First-principles data

PbCl2, Cl-site Te in a sheet, 4.17% Te doping | PBEsol (remark: doubtful) | work function 6.44 eV
In4N3Cl3 in Cm | PET-OMat-S (machine-learned potential) | formation energy -0.21 eV/atom